Computed values

With LDA, we obtain for Ti2MoSe2Te4 (P3m1) a density of states within about 0.2 eV of the Fermi level of 0.440 states/eV per atom.
Calculations on VRh8 (I4/mmm, tetragonal) (P = 9 GPa) with GFN1-xTB (tight binding) yield a volume of 12.9 Å³ per atom.
With r2SCAN+rVV10, we obtain for Mg4Sc5Ni (P4/mmm, tetragonal) a formation energy of -0.13 eV per atom.
Calculations on C6H9TlF3NO (P2_1/c, monoclinic) with rVV10 yield a volume of 9.9 Å³ per atom.